First-principles data

The etch step (*CH2)(*O)2SiF + CH3F(g) → (*O)2SiF2 + *CH2(CH3) (CH3F breaking the Si-C back bond; CH2 in place of one of the site's O neighbours) on α-cristobalite SiO₂(101) with 4.9 ≡Si-OH per nm² (one OH per surface Si bearing it) (1.63 nm² cell) was studied in ωB97M-V//r2SCAN+rVV10 with a CCSD(T) cluster correction (remark: r2SCAN+rVV10 missed its lab check on barriers), where its activation barrier (from the adsorbed state) equals 3.55 eV and its transition-state energy (relative to the separated reactants) equals 3.22 eV.